DFT results

| Formula | Method | Valence-band edge of SrGeO$_3$ above that of CdSe [eV] | Conduction-band edge of SrGeO$_3$ above that of CdSe [eV] |
|---|---|---|---|
| SrGeO$_3$(10$\bar{1}$) on a hexagonal CdSe(10$\bar{1}$0) substrate | r2SCAN+rVV10 with HSE06 band edges | -2.11 | 1.70 |